Task: estimate the vdW-DF2 result for InB2AlP4 (space group No. 6).
Answer: energy of formation -0.1 eV/atom

Task: estimate the BLYP result for intermetallic SrCa2Au (space group No. 99).
Answer: resistivity times mean free path, ρλ (in the basal plane) 20.48 10⁻¹⁶ Ω m² and resistivity times mean free path, ρλ (along c) 20.33 10⁻¹⁶ Ω m²

Task: estimate the DD-RSH-CAM result for ringwoodite (dimagnesium silicate) (+3% [111] uniaxial strain, lateral dimensions fixed).
Answer: calculated band gap 8.7 eV
In experiments on unstrained Mg2SiO4 (forsterite, Pnma), the band gap is 8.8 eV (298 K, approximate value).

Q: What does r²SCAN give for Co2NiZnN (space group P4/mmm)?
A: The volume is 10 Å³/atom.

Q: What does GGA-PBEsol give for the copper silicide Cu7Si (space group No. 225) (+1% [110] uniaxial strain, lateral dimensions fixed)?
A: The calculated band gap is 0.0 eV.

Q: What does N12 give for the tin lead oxide SnPb2O6 (space group No. 12)?
A: The calculated band gap is 0.3 eV.

Task: estimate the LDA result for La2Rh (space group R-3m).
Answer: density of states within about 0.2 eV of the Fermi level 1.097 states/eV per atom and mean Fermi velocity 3.292 10⁵ m/s

Q: What does HSEsol+SOC give for zinc diphosphide (space group No. 33)?
A: The mean electron mass is 0.45 m_e.

Q: What does PBEsol+D3 give for Sr2CdO2ClBr (space group I4mm)?
A: The hole mass (harmonic mean over directions) is 0.604 m_e.

Task: estimate the GGA-PBEsol result for the palladium telluride Pd8Te (space group No. 139) (remark: without LO-TO splitting).
Answer: top optical phonon 193 cm-1

Q: What does r2SCAN+SOC give for intermetallic Ta3Cr (space group No. 123) ((100) plane strained biaxially by +2%, remaining dimensions unchanged)?
A: The calculated band gap is 0.0 eV.

Q: What does r²SCAN give for ZnMoN2 (space group P63/mmc) (-1.5% biaxial strain in the (10-10) plane)?
A: The energy relative to the unstrained cell is 7.786 meV/atom and the mean in-plane stress, positive in tension is -8.714 GPa.

Task: estimate the SevenNet-l3i5 (machine-learned potential) result for intermetallic Mg2Sc (space group No. 227).
Answer: lowest optical phonon at the zone centre (negative if imaginary) 65.25 cm⁻¹

Task: estimate the HSE06 result for GaAl2NP2 (space group No. 156) (-1% equibiaxial strain in (0001)) (remark: doubtful: the cell may not be fully relaxed).
Answer: calculated smallest direct gap 0.805 eV

Q: What does LDA give for Pb2CdI6 (space group P-31m) (at 6 GPa)?
A: The volume is 31 Å³/atom.

Q: What does WC+SOC give for Hf3ZrC2N2 (space group No. 123)?
A: The density of states within about 0.2 eV of the Fermi level is 0.223 states/eV per atom.

Q: What does GGA-PBEsol give for the potassium rubidium yttrium iodide KRb2YI6 (space group No. 148) (remark: doubtful)?
A: The mean electron mass is 2.26 m_e.

Task: estimate the r²SCAN result for the gold lead chloride AuPbCl3 (space group No. 6) (keeping the AgPbCl3 lattice).
Answer: lowest optical phonon at the zone centre (negative if imaginary) 44.66 cm⁻¹, mean electronic relative permittivity 3.512 and long-wavelength refractive index (mean over directions) 1.874

Q: What does SevenNet-l3i5 (machine-learned potential) give for the barium lead tin telluride BaPb2SnTe4 (space group No. 10)?
A: The energy of formation is -0.7 eV/atom.

Q: What does GGA-PBEsol give for PbZn3Se4 (space group R3m) (remark: doubtful)?
A: The mean electronic relative permittivity is 8.377 and the long-wavelength refractive index (mean over directions) is 2.894.

Task: estimate the DD-r2SCANH result for the sodium lithium tin oxide Na2Li2SnO4 (space group No. 12).
Answer: calculated smallest direct gap 5.662 eV

Q: What does LDA give for MnCuP4 (space group P2/m)?
A: The density of states within about 0.2 eV of the Fermi level is 0.371 states/eV per atom.

Task: estimate the GGA-PBEsol result for CsRbLi2Sn2S4 (space group Cm).
Answer: transverse speed of sound in a polycrystal 1.448 km/s and elastic Debye temperature 160.2 K

Q: What does r²SCAN give for ordered Sn0.25Si0.75 (space group No. 156) (-3% uniaxial deformation along [0001]) (remark: without LO-TO splitting)?
A: The top optical phonon is 489 cm-1.

Task: estimate the r²SCAN result for Ge5C (space group No. 164).
Answer: volume 19 Å³/atom

Q: What does PET-OMAD-S+D3(BJ) (machine-learned potential) give for tialite (aluminium titanate) (-1% uniaxial deformation along [001])?
A: The volume is 10 Å³/atom.

Task: estimate the MACE-MPA-0 (machine-learned potential) result for KHCl2 (space group No. 15) (remark: doubtful: it relaxed to a cell whose proportions differ from the given one's by over 8%).
Answer: energy of formation -1.4 eV/atom

Task: estimate the LDA result for lanthanum fluoroselenide (space group No. 187).
Answer: hole mass (harmonic mean over directions) 0.461 m_e, shear modulus (Hill average) 48.10 GPa, Young's modulus (Hill average) 123.6 GPa, elastic constant C11 186.7 GPa and elastic constant C12 97.28 GPa

Q: What does r2SCAN+SOC give for Mg3AgGa2Al3 (space group P-62m)?
A: The energy of formation is -0.1 eV/atom.

Task: estimate the r²SCAN result for intermetallic CoNiSn4 (space group No. 123).
Answer: lattice constant a 4.365 Å, lattice constant c 6.163 Å, density 8.378 g/cm³ and mean distance to the nearest neighbour 2.666 Å

Q: What does PET-OMAD-S (machine-learned potential) give for intermetallic W3Cu (space group No. 223)?
A: The bulk modulus is 258 GPa.

Task: estimate the r²SCAN result for intermetallic CdZrNi2 (space group No. 123).
Answer: density 8.491 g/cm³, mean distance to the nearest neighbour 2.708 Å, lattice constant a 3.184 Å, lattice constant c 6.191 Å and mean distance from the Cd site to its 14 nearest neighbours 2.943 Å